r2SCAN+rVV10 gives the band of the N-H stretch of hydrogen-bonded NH bonded to two B and Si (one mode per cell) at the reacting site after the step N-H* + B2H6 → N-B2H5* + H2 on (0001) face of beta-Si₃N₄ carrying 6.0 NH₂ sites and 6.0 NH sites per nm² (cell covering 1.5 square nanometres) (remark: such values missed their lab check in r2SCAN+rVV10; the product may have lower forms; rough for a hydrogen-bonded group) a ν_anh (Morse estimate) of 2924 cm-1.
r2SCAN+rVV10 predicts that the band of the O-H stretch of hydrogen-bonded OH bonded to two Hf (one mode per cell) at the reacting site before the step OH* + MeSO3H → O3SMe* + H2O on hydroxylated monoclinic HfO2(-111), with 2.3 terminal OH and 2.3 bridging OH per nm² (1.3 nm² cell) (remark: such values missed their lab check in r2SCAN+rVV10; rough for a hydrogen-bonded group) has a ν_anh (Morse estimate) of 2813 cm-1.
r2SCAN+rVV10 predicts that the band of the S-H stretch of weakly hydrogen-bonded SH bonded to Ge (one mode per cell) at the reacting site before the step S-H* + SiMe3(NMe2) → S-SiMe3* + HNMe2 on Ge(100)-(2×1) surface made up of H–Ge–Ge–SH dimers with all SH groups on one side of the row (cell covering 1.3 square nanometres) (remark: rough for a hydrogen-bonded group) has a ν_anh (Morse estimate) of 2479 cm-1.